{"compound": "delta′-Ti2N(001) surface", "space_group": "I41/amd, No. 141", "system": "slab thickness = 4.4 Å", "method": "PBE", "E_surf [J/m^2]": 1.72}
{"compound": "ZrGeO4(010) surface", "space_group": "Cmmm, No. 65", "system": "slab thickness = 10.1 Å", "method": "PBE", "EA [eV]": 6.22}
{"compound": "6H-ZnS", "system": "neutral Va_Zn (site 3 of 3), zinc-rich, 36 atoms/cell", "method": "PBEsol", "formation enthalpy [eV]": 4.09}
{"compound": "Al4GeSiS10", "space_group": "Pmn21, No. 31", "system": "neutral Va_S (site 5 of 8), 32-atom supercell", "method": "PBEsol", "theoretical largest energy gap near the Fermi level [eV]": 1.541, "theoretical E_LUMO − E_HOMO [eV]": 1.541}